r2SCAN gives TiVMn$_{2}$As$_{4}$ [P2/m, monoclinic] a V quadrupolar coupling constant C$_{Q}$ (absolute value) of 3.62 MHz and a V NQR frequency ν$_{NQR}$ (highest line) of 0.702 MHz. r2SCAN gives La2Au3ZnGe4 [P-4m2] a density of 9.79 g cm⁻³. r2SCAN gives HfCo6Zn6 [Immm] a mean atomic volume of 13.0 A^3/atom. r2SCAN+rVV10 gives Sn$_{2}$AsP [R3m, rhombohedral] an electron effective mass m* of 0.39 m0.